Simulation summary

formula	space group	method	G-modulus [GPa]	Young's modulus (Y) [GPa]
AgSbTe	C2/m	r2SCAN	13	33